DFT results

Crystal	Symmetry	System	Method	Remark	Result
Hf$_2$ZrS$_4$Se$_2$	C2/m	-	PBE+D3(BJ)	-	V/N 23 A^3/atom
Ni$_3$Si	P4/mmm	Sb-for-Si substitution, 25% Sb-doped, under +2% (001) epitaxial strain	PBE	doubtful: the average over energy may be far from the value at the Fermi level itself, and can even change the other way	density of states within about 0.4 eV of the Fermi energy 0.542 states/eV per atom
Ge-IV	-	(110)-oriented surface, 7.4 Å thick hydrogen-passivated film	BLYP	-	E$_{vac}$ − E$_{VBM}$ 4.3 eV
In$_6$PAs$_3$Sb$_2$	P3m1	neutral P on the As site (site 3 of 3), 36-atom simulation cell, with respect to the elemental phases	PBE	-	E$_f$ 0.1 eV
InCr$_3$O$_4$Cl$_4$	Pmm2	-	r²SCAN+rVV10	doubtful: it includes the strain energy of another functional's geometry	formation energy per atom -1.9 eV per atom
hcp Pb	-	(0001)-oriented surface, 11.7 Å slab	WC	-	density of states within about 0.2 eV of the Fermi energy 0.585 states/eV per atom
ordered AlP$_{0.75}$As$_{0.25}$	R3m	(11$\bar{2}$0)-oriented surface, 9.8 Å slab	PBE+D3	doubtful: it includes the strain energy of another functional's geometry	E$_{surf}$ 1.0 J/m²
Li2BiNbO6	R-3	(11-20) surface, 10.3 Å film	LDA	-	E$_{surf}$ 1.2 J/m²
HfSeTe	P3m1	sheet, 3 layers	LDA	-	density of states within about 0.2 eV of the Fermi energy 0.229 states/eV per atom
ordered Sn$_{0.125}$Ge$_{0.875}$	Pmm2	neutral interstitial H, supercell size: 32 atoms	PBE	-	largest displacement magnitude among host-lattice atoms 0.481 angstrom
Cs$_2$FCl	R$\bar{3}$m	neutral vacant F site, biaxial ε$_∥$ = -1.2%, (0001) plane in the ordered lattice's basis, cell size 28 atoms	HSE06@PBE	-	computed width of the largest electronic gap close to E$_F$ 5.036 eV; computed E$_{gap}$ (HOMO-LUMO) 0.558 eV; total spin magnetic moment of the cell 1 μB; largest atomic spin magnetic moment 0.011 μB
Si$_3$H	P$\bar{3}$m1	sheet, 1 monolayer	LDA	-	electron affinity 3.9 eV